First-principles data

ThIrBi (1 1 0) surface (F$\bar{4}$3m, no. 216), d$_{slab}$ = 9.6 Å / hybrid DFT (HSE06) / ionisation energy: 3.68 eV